Computed values

[optB88-vdW//rev-vdW-DF2] HfH(NH₂)Cl(a) → HfH(NH₂)(a) + Cl(a) on HfN(100)-Hf/N (remark: the same calculation in rev-vdW-DF2 missed its lab check): E_TS − E_IS, with the adsorbed reactant as initial state = 0.69 eV
[rev-vdW-DF2] reaction RhO(EtCp)* → RhO* + (EtCp)* on Rh(211) (remark: this method missed its lab check; a bond is so stretched that an adsorbate may be little more than its pieces): E_TS − E_IS, with the adsorbed reactant as initial state = 0.37 eV
[RPBE//rev-vdW-DF2] surface reaction cyclo[C(CH₂CH₃)(SiCl₂)CHCHCHCH](ads) → cyclo[C(CH₂CH₃)(SiCl)CHCHCHCH](ads) + Cl(ads) on CoSi₂(110) with mixed Co/Si termination: E_TS − E_IS, with the adsorbed reactant as initial state = 0.22 eV
[rev-vdW-DF2] conversion of adsorbed Ru(acac)2(CO)₂ into adsorbed Ru(CH₃C(O)CHC(CH₂)O)(acac)(CO)₂ plus adsorbed H on Ru(101̄5) covered beforehand with 10.6 B per nm², 1.69 nm² cell, acac: acetylacetonate (remark: this method missed its lab check on clean surfaces' barriers; the surface itself rearranges; the search may have missed a lower arrangement of the layer): E_TS − E_IS, with the adsorbed reactant as initial state = 0.44 eV
[optB88-vdW//rev-vdW-DF2] the reaction O2* → 2 O* on Ir(111) precovered with 2.5 Me-amd per nm², 1.61 nm² cell, Me-amd: N,N'-dimethylacetamidinate (remark: the same calculation in rev-vdW-DF2 missed its lab check on clean surfaces' barriers; an adsorbed state may be short-lived): E_TS − E_IS, with the adsorbed reactant as initial state = 0.03 eV
[RPBE//rev-vdW-DF2] the reaction Ru(Me-amd)2* → Ru(CH3NC(CH3)NCH2)(Me-amd)* + H* on Al/Ru-terminated RuAl(110), Me-amd: N,N'-dimethylacetamidinate: E_TS − E_IS, with the adsorbed reactant as initial state = 0.69 eV
[rev-vdW-DF2] Al(CH₃)₃* → Al(CH₃)₂* + CH₃* on (CH₃)₃CN-precovered Mo(110) (2.9 (CH₃)₃CN/nm²), 1.75 nm² of surface per periodic cell (remark: this method missed its lab check on clean surfaces' barriers; an adsorbed state may be short-lived): E_TS − E_IS, with the adsorbed reactant as initial state = 0.14 eV
[rev-vdW-DF2] the reaction Rh(CH2CHCH2)(CO)2* → Rh(CH2CHCH2)(CO)* + CO* on Al/Rh-terminated RhAl(110) precovered with 4.0 C2H5 per nm², 1.01 nm² cell (remark: this method missed its lab check on clean surfaces' barriers; the layer rearranges into a higher form than its reference, and a lower one may exist): E_TS − E_IS, with the adsorbed reactant as initial state = 0.12 eV
[r2SCAN+rVV10//rev-vdW-DF2] SiBr₂I* → SiBrI* + Br* on the Sc/Si-terminated ScSi(010) surface (lattice constants c < a < b) (remark: the same calculation in rev-vdW-DF2 missed its lab check; further bonds break past the saddle): E_TS − E_IS, with the adsorbed reactant as initial state = 0.06 eV
[r2SCAN+rVV10//rev-vdW-DF2] CH₃NCH* → CH₂NCH* + H*, Al/Cu-terminated η2-CuAl(001), axes b < c < a (remark: the same calculation in rev-vdW-DF2 missed its lab check; the barrier may be too low, as DFT didn't follow the whole path): E_TS − E_IS, with the adsorbed reactant as initial state = 1.23 eV
[optB88-vdW//rev-vdW-DF2] Al(C₂H₅)₃* → Al(C₂H₅)₂* + C₂H₅* over Al₃Sc(111) terminated by Al and Sc, I precoverage 5.2 nm⁻², 1.16 nm² of surface per periodic cell (remark: the same calculation in rev-vdW-DF2 missed its lab check on clean surfaces' barriers; the saddle has no imaginary mode on a rigid slab): E_TS − E_IS, with the adsorbed reactant as initial state = 0.46 eV
[RPBE//rev-vdW-DF2] Ni(CH₂CHCH)* → Ni* + CH₂CHCH* step on aluminum-terminated NiAl(100): E_TS − E_IS, with the adsorbed reactant as initial state = 0.50 eV